Computed values

r2SCAN predicts that Ca$_3$Ni$_4$Zn$_4$ (I-43m, #217) has a Ca-site V$_{zz}$ of -4.07 ×10²¹ V/m², a η of the EFG at Ca of 0.00, a Ca quadrupolar coupling constant C$_Q$ (absolute value) of 4.02 MHz, a highest Ca NQR frequency of 0.861 MHz, a Ni-site V$_{zz}$ of -1.48 ×10²¹ V/m² and a η of the EFG at Ni of 0.00.

r²SCAN+rVV10 predicts that ditungsten trinitride (P6$_3$/mmc, #194) has a W-site V$_{zz}$ of 6.98 ×10²¹ V/m² and a η of the EFG at W of 0.00.

r2SCAN gives La$_2$Rh$_2$O$_7$ (Fd-3m, #227) a La-site V$_{zz}$ of -20.0 ×10²¹ V/m², a η of the EFG at La of 0.00, a La quadrupolar coupling constant C$_Q$ (absolute value) of 99.5 MHz, a highest La NQR frequency of 21.3 MHz, a Rh-site V$_{zz}$ of -7.08 ×10²¹ V/m² and a η of the EFG at Rh of 0.00.

r2SCAN gives BaCaMg$_2$Si$_2$ (P-3m1, #164) a Si-site V$_{zz}$ of 0.52 ×10²¹ V/m² and a η of the EFG at Si of 0.00.

r2SCAN gives U$_2$Ru$_3$Be (R-3m, #166) a Ru-site V$_{zz}$ of 19.2 ×10²¹ V/m², a η of the EFG at Ru of 0.41, a Ru quadrupolar coupling constant C$_Q$ (absolute value) of 214 MHz, a highest Ru NQR frequency of 62.3 MHz, a Be-site V$_{zz}$ of -0.38 ×10²¹ V/m² and a η of the EFG at Be of 0.00.

r2SCAN predicts that BaCu$_2$Se$_2$ (I4/mmm, #139) has a Ba-site V$_{zz}$ of -2.51 ×10²¹ V/m², a η of the EFG at Ba of 0.00, a Ba quadrupolar coupling constant C$_Q$ (absolute value) of 14.4 MHz, a highest Ba NQR frequency of 7.18 MHz, a Cu-site V$_{zz}$ of 0.25 ×10²¹ V/m² and a η of the EFG at Cu of 0.00.

r2SCAN predicts that Sc$_3$Rh$_2$Ag (P4/mmm, #123) has a Rh-site V$_{zz}$ of 0.47 ×10²¹ V/m², a η of the EFG at Rh of 0.00, an Ag-site V$_{zz}$ of 1.48 ×10²¹ V/m² and a η of the EFG at Ag of 0.00.

r2SCAN gives sodium octafluoroprotactinate(V) (I4/mmm, #139) a Pa-site V$_{zz}$ of 0.012 ×10²¹ V/m², a η of the EFG at Pa of 0.00, a F-site V$_{zz}$ of 4.50 ×10²¹ V/m² and a η of the EFG at F of 0.00.